r2SCAN run on Cu18In9Ga8CmO36 (#164) finished: V/N = 12.6 Å³ per atom
r2SCAN run on K2ZnSe2 (#72) finished: V/N = 29.4 Å³ per atom